Compound & Space group & Theory & Result \\
\hline
HgLi2GeTe4 & No. 82 & at 0 K, r²SCAN+rVV10 & largest clamped electro-optic coefficient 11.40 pm/V; largest product of refractive index cubed and clamped Pockels coefficient 239.3 pm/V; clamped n³r/ε in the optimal direction (ε parallel to the applied field) 20.47 pm/V \\
PbBa2BrCl5 & No. 8 & at 0 K, r²SCAN & largest clamped electro-optic coefficient 19.36 pm/V; maximum clamped electro-optic figure of merit n³r 115.2 pm/V; highest ratio of constant-strain n³r to relative permittivity along the field 6.33 pm/V \\
barium bromoiodide & No. 160 & at 0 K, r²SCAN+rVV10 & largest clamped electro-optic coefficient 5.86 pm/V; largest product of refractive index cubed and clamped Pockels coefficient 33.6 pm/V; clamped n³r/ε in the optimal direction (ε parallel to the applied field) 5.76 pm/V \\
potassium niobium tungsten oxide K3NbWO7 & No. 8 & at 0 K, r²SCAN & largest clamped electro-optic coefficient 47.77 pm/V; largest product of refractive index cubed and clamped Pockels coefficient 391.3 pm/V; highest ratio of constant-strain n³r to relative permittivity along the field 12.34 pm/V \\
magnesium molybdenum nitride Mg3MoN4 & No. 121 & at 0 K, r²SCAN & largest clamped electro-optic coefficient 0.95 pm/V; largest product of refractive index cubed and clamped Pockels coefficient 10.4 pm/V; clamped n³r/ε in the optimal direction (ε parallel to the applied field) 1.07 pm/V \\
potassium aluminum oxide K3AlO3 & No. 12 & at 0 K, the Pockels tensor & largest clamped electro-optic coefficient 0.00 pm/V; clamped n³r/ε in the optimal direction (ε parallel to the applied field) 0.00 pm/V; largest product of refractive index cubed and clamped Pockels coefficient 0.00 pm/V \\
wurtzite zinc oxide & No. 186 & at 0 K, PBEsol & largest clamped electro-optic coefficient 6.58 pm/V; largest product of refractive index cubed and clamped Pockels coefficient 81.2 pm/V; highest ratio of constant-strain n³r to relative permittivity along the field 7.42 pm/V \\
NbBe7O9F & No. 5 & at 0 K, r²SCAN & largest clamped electro-optic coefficient 5.26 pm/V; highest ratio of constant-strain n³r to relative permittivity along the field 1.58 pm/V; maximum clamped electro-optic figure of merit n³r 35.9 pm/V \\
potassium triselenide & No. 36 & at 0 K, r²SCAN & largest clamped electro-optic coefficient 39.68 pm/V; maximum clamped electro-optic figure of merit n³r 618.9 pm/V; highest ratio of constant-strain n³r to relative permittivity along the field 64.95 pm/V \\
CsSbCO3F2 & No. 2 & at 0 K, the Pockels tensor & largest clamped electro-optic coefficient 0.00 pm/V; highest ratio of constant-strain n³r to relative permittivity along the field 0.00 pm/V; maximum clamped electro-optic figure of merit n³r 0.0 pm/V \\
Zn4SbPI2 & No. 7 & at 0 K, r²SCAN+rVV10 & largest clamped electro-optic coefficient 8.07 pm/V; maximum clamped electro-optic figure of merit n³r 150.6 pm/V; highest ratio of constant-strain n³r to relative permittivity along the field 11.90 pm/V \\
barium lanthanum fluoride BaLaF5 & No. 8 & at 0 K, r²SCAN & largest clamped electro-optic coefficient 0.96 pm/V; maximum clamped electro-optic figure of merit n³r 3.9 pm/V; highest ratio of constant-strain n³r to relative permittivity along the field 0.30 pm/V \\
Pb3Nb6Si4O26 & P31m & at 0 K, r²SCAN & largest clamped electro-optic coefficient 35.83 pm/V; maximum clamped electro-optic figure of merit n³r 363.6 pm/V; highest ratio of constant-strain n³r to relative permittivity along the field 13.03 pm/V \\
TiLaSbO6 & No. 149 & at 0 K, r²SCAN & largest clamped electro-optic coefficient 3.82 pm/V; maximum clamped electro-optic figure of merit n³r 34.5 pm/V; highest ratio of constant-strain n³r to relative permittivity along the field 1.53 pm/V \\
lithium aluminum tin selenide LiAlSnSe4 & No. 82 & at 0 K, r²SCAN+rVV10 & largest clamped electro-optic coefficient 5.31 pm/V; largest product of refractive index cubed and clamped Pockels coefficient 72.7 pm/V; clamped n³r/ε in the optimal direction (ε parallel to the applied field) 8.86 pm/V \\
GeTe & P63mc & at 0 K, r²SCAN+rVV10 & largest clamped electro-optic coefficient 10.54 pm/V; largest product of refractive index cubed and clamped Pockels coefficient 98.4 pm/V; clamped n³r/ε in the optimal direction (ε parallel to the applied field) 21.95 pm/V \\
GaLiSiTe4 & No. 82 & at 0 K, r²SCAN+rVV10 & largest clamped electro-optic coefficient 7.31 pm/V; largest product of refractive index cubed and clamped Pockels coefficient 160.9 pm/V; clamped n³r/ε in the optimal direction (ε parallel to the applied field) 16.35 pm/V \\
GaAgSiTe4 & No. 82 & at 0 K, r²SCAN+rVV10 & largest clamped electro-optic coefficient 7.08 pm/V; largest product of refractive index cubed and clamped Pockels coefficient 213.7 pm/V; clamped n³r/ε in the optimal direction (ε parallel to the applied field) 18.57 pm/V \\
ammonium lanthanum sulfate & No. 11 & at 0 K, the Pockels tensor & largest clamped electro-optic coefficient 0.00 pm/V; highest ratio of constant-strain n³r to relative permittivity along the field 0.00 pm/V; maximum clamped electro-optic figure of merit n³r 0.0 pm/V \\
SrOI2 & No. 160 & at 0 K, r²SCAN & largest clamped electro-optic coefficient 16.09 pm/V; maximum clamped electro-optic figure of merit n³r 233.2 pm/V; highest ratio of constant-strain n³r to relative permittivity along the field 18.62 pm/V \\
silver cadmium vanadium oxide AgCdVO4 & No. 9 & at 0 K, r²SCAN & largest clamped electro-optic coefficient 2.54 pm/V; largest product of refractive index cubed and clamped Pockels coefficient 25.3 pm/V; clamped n³r/ε in the optimal direction (ε parallel to the applied field) 2.00 pm/V \\
Sr2ScHO3 & I4mm & at 0 K, r²SCAN & largest clamped electro-optic coefficient 7.33 pm/V; highest ratio of constant-strain n³r to relative permittivity along the field 2.01 pm/V; maximum clamped electro-optic figure of merit n³r 53.5 pm/V \\
TlK2AsS3 & No. 8 & at 0 K, r²SCAN & largest clamped electro-optic coefficient 10.37 pm/V; largest product of refractive index cubed and clamped Pockels coefficient 110.8 pm/V; highest ratio of constant-strain n³r to relative permittivity along the field 10.94 pm/V \\
MoSb2O6 & Fmm2 & at 0 K, r²SCAN & largest clamped electro-optic coefficient 9.51 pm/V; largest product of refractive index cubed and clamped Pockels coefficient 102.0 pm/V; clamped n³r/ε in the optimal direction (ε parallel to the applied field) 8.63 pm/V \\